{"compound": "Zn2CoTa2O8", "space_group": "C2/c", "system": "(100) surface", "method": "r2SCAN meta-GGA", "surface formation energy [J m⁻²]": 0.76}
{"compound": "BaCa2Y6O12", "space_group": "P-6", "method": "PBE0, of the electrons alone, at long wavelengths", "birefringence magnitude": 0.028, "real part of the refractive index": 1.926}
{"compound": "delafossite CuGaO2", "method": "r2SCAN meta-GGA", "mass density [g/cc]": 6.30, "decomposition energy (negative if stable) [meV per atom]": -12, "E_coh per atom [eV atom⁻¹]": 4.61, "measured": "density 6.034 g/cm³ (X-ray)"}
{"compound": "HfNb2Mo", "space_group": "Fm-3m", "method": "r2SCAN meta-GGA", "E_form [eV atom⁻¹]": 0.06}
{"compound": "NiNb3Se6", "space_group": "P6_322", "method": "r2SCAN meta-GGA", "largest atom-resolved magnetic moment [μ_B]": 1.14, "net magnetization [T]": 0.00, "magnitude of the spin polarization at the Fermi level [%]": 0.00, "energetic preference for ferromagnetism over the lowest-lying alternative ordering [meV per magnetic atom]": -17}
{"compound": "Ba3Cu4Sb4", "space_group": "C2/m", "method": "linear response in r2SCAN", "electron-phonon mass enhancement parameter λ at the r2SCAN level": 0.29}
{"compound": "MgPd2In3", "space_group": "P-4m2", "method": "r2SCAN meta-GGA", "K0 [GPa]": 83}
{"compound": "rocksalt CdS", "space_group": "Fm-3m", "system": "temperature: 600, bands: hse06, carriers: holes, doping: 21", "method": "strained cells' levels (r2SCAN, without spin-orbit coupling)", "hole deformation potential [eV]": 2.6}
{"compound": "alpha-Zn2V2O7", "space_group": "C2/c", "method": "Boltzmann equation in r2SCAN", "coherence fraction κC/(κP + κC) at room temperature from r2SCAN BTE calculations [%]": 23.43, "ratio of maximum to minimum directional lattice thermal conductivity at room temperature from the Boltzmann transport equation with the r2SCAN functional": 1.34, "smallest principal value of the lattice thermal conductivity tensor at room temperature calculated with the r²SCAN functional [W/m-K]": 2.06, "average frequency-normalised phonon linewidth at room temperature (Boltzmann transport, r2SCAN) [%]": 4.23, "average κL at room temperature (BTE, r2SCAN) [W/m-K]": 2.40}
{"compound": "PbLa3O6", "space_group": "R-3", "system": "element: Pb", "method": "r2SCAN, harmonic", "lowest optical phonon frequency ω_opt(Γ) in r2SCAN (< 0 if imaginary) [1/cm]": 52, "largest vibrational wavenumber at the Brillouin-zone centre (r2SCAN, LO shift omitted) [1/cm]": 516, "r2SCAN minimum phonon frequency ω_min over cell-doubling modes (< 0 if imaginary) [1/cm]": 39, "max. imag. phonon freq. (r2SCAN, listed as negative, 0 if none) [1/cm]": 0, "ω_max (r2SCAN) [1/cm]": 553, "avg. phonon freq. (DFT, r2SCAN) [1/cm]": 248}
{"compound": "defect chalcopyrite CdGa2Te4", "space_group": "I-4", "method": "r2SCAN meta-GGA", "optical dielectric constant calculated with r2SCAN": 8.70}
{"compound": "MgZr5Ru6", "space_group": "P-3m1", "method": "r2SCAN meta-GGA", "net spin moment [μB/atom]": 0.00}
{"compound": "Pd2InGa (10-13) surface", "space_group": "P6_3/mmc", "method": "r2SCAN meta-GGA", "surface formation energy [J m⁻²]": 1.21}
{"compound": "Zr3TiZn4", "space_group": "P4/mmm", "method": "r2SCAN meta-GGA", "K0 [GPa]": 113}
{"compound": "SrBiO2Cl", "space_group": "Cmcm", "method": "rev-vdW-DF2", "volume per atom [A^3/atom]": 20.0}
{"compound": "K2PbO3", "space_group": "P63/mcm", "method": "HSE06 hybrid DFT", "theoretical VBM–CBM gap [eV]": 2.42}
{"compound": "Sc7Ga2Te2", "space_group": "C2/m", "system": "wavelength: 633, thickness: 10", "method": "r2SCAN+rVV10", "lowest plasma energy ħω_p over all polarisations [eV]": 1.12, "Ep,mid/Ep,max of the three principal plasma energies": 0.73, "reflectivity R(λ = 633 nm) [%]": 46, "localized surface plasmon resonance quality factor −ε1/ε2 at 633 nm": 0.00, "CIELAB L*": 72, "red–green coordinate a*": 0.00}
{"compound": "NaInW2O8", "space_group": "P2/c", "method": "HSE06 hybrid DFT", "electronic part of the relative permittivity (εel)": 3.75, "minimum optical phonon frequency at q = 0 [1/cm]": 57, "ω_max(Γ) with LO–TO splitting [1/cm]": 1019}
{"compound": "CuAu-ordered InAlAs2 (0 0 1) surface", "method": "r2SCAN meta-GGA", "surface formation energy [J m⁻²]": 0.90}
{"compound": "BaMg5Au3", "space_group": "Cmcm", "method": "r2SCAN meta-GGA", "E_form [eV atom⁻¹]": -0.54}
{"compound": "Ag2InGaS4", "space_group": "I-4", "method": "Boltzmann equation in r2SCAN", "coherence fraction κC/(κP + κC) at room temperature from r2SCAN BTE calculations [%]": 12.62, "ratio of maximum to minimum directional lattice thermal conductivity at room temperature from the Boltzmann transport equation with the r2SCAN functional": 1.13, "smallest principal value of the lattice thermal conductivity tensor at room temperature from the Boltzmann transport equation with r²SCAN [W/m-K]": 0.76, "average frequency-normalised phonon linewidth at room temperature (Boltzmann transport, r2SCAN) [%]": 3.55, "average κL at room temperature (BTE, r2SCAN) [W/m-K]": 0.83}
{"compound": "LaSc3Se6", "space_group": "P2_1/m", "method": "phonons at Γ and the response to a field (r2SCAN)", "AMSET input static dielectric constant ε0": 20.0, "effective phonon energy for polar optical scattering [meV]": 32}
{"compound": "Nb8Tc (1 0 0) surface", "space_group": "I4/mmm", "method": "r2SCAN meta-GGA", "surface formation energy [J m⁻²]": 2.61}
{"compound": "ZrCl2", "space_group": "P6_3/mmc", "method": "PBEsol, with HSE06's band energies", "electron weighted mobility μw (mobility × DOS mass^(3/2)) [cm²/Vs]": 270, "product of the hole mobility and the 3/2 power of the relative DOS effective mass [cm²/Vs]": 900, "basal-plane hole mobility (tetragonal, trigonal or hexagonal crystal) [cm²/Vs]": 700, "electron mobility along the c axis of a tetragonal, trigonal or hexagonal crystal [cm²/Vs]": 71, "ambipolar carrier mobility [cm²/Vs]": 142}
{"compound": "AgGaSnS4", "space_group": "I-4", "method": "HSE06 hybrid DFT", "Nv*K* for holes (HSE06)": 10.9, "mh* in the lightest direction (HSE06) [m0]": 1.82, "largest eigenvalue of the HSE06 hole effective mass tensor [m0]": 2.39, "minimum same-k energy spacing between the topmost valence band and the next near the valence band maximum in HSE06 [eV]": 0.01, "assured HSE06 complexity factor for holes": 3.9, "assured valence-band density of states effective mass at the HSE06 level [m0]": 3.73}
{"compound": "SmAgSe2", "space_group": "P-42_1m", "method": "HSE06 hybrid DFT", "remark": "4f levels left out", "theoretical minimum vertical gap between the valence and conduction bands [eV]": 1.81}
{"compound": "In14GaSn", "space_group": "P4/mmm", "method": "r2SCAN, with independent particles", "film extinction coefficient at 193 nm": 1.81, "n_film(193 nm)": 0.12}
{"compound": "ZrGeSb", "space_group": "P4/nmm", "system": "spin-orbit: if heavy", "method": "the bands' velocities (r2SCAN, with PBEsol's spin-orbit correction)", "plasma frequency ωp (r²SCAN, with any spin-orbit correction) [eV]": 4.33}
{"compound": "Mg8ZnN6", "space_group": "P6_3/mcm", "method": "AMSET without the carriers' screening of phonons (r2SCAN's bands fitted to HSE06's, with spin-orbit coupling)", "Fröhlich scattering fraction for electrons in the impurity-free crystal at 600 K [%]": 100, "AMSET n-type PF_best/PF_worst at 600 K and the optimal doping for the best axis": 1.2, "peak n-type thermoelectric power factor S²σ at 600 K along the most favorable axis, from AMSET [μW/(cm K²)]": 3.0, "electron conductivity σn at 600 K (10¹⁹ electrons/cm³, AMSET) [S/cm]": 82, "μn from AMSET at 600 K and 10¹⁹ electrons/cm³ [cm²/Vs]": 51}
{"compound": "Mg2Cd2TeSe3", "space_group": "Cm", "system": "temperature: 300", "method": "r2SCAN+rVV10", "κph ∥ c (300 K, BTE, r2SCAN) [W/m-K]": 4.33}
{"compound": "TiMo2C2", "space_group": "C2/c", "method": "r2SCAN meta-GGA", "Fermi velocity (RMS average) [10⁵ m/s]": 3.83, "plasma energy along the a direction [eV]": 3.55, "Drude plasma frequency for E ∥ b [eV]": 3.52, "ωp (E ∥ c) [eV]": 3.79}
{"compound": "BeIn2S4", "space_group": "I-42m", "method": "HSE06 hybrid DFT", "theoretical minimum vertical gap between the valence and conduction bands [eV]": 2.79}